| Compound | Symmetry | Theory | Volume [Å³ per atom] |
|---|---|---|---|
| Sc3Cu4Sn2 | P-62m | r2SCAN | 17.8 |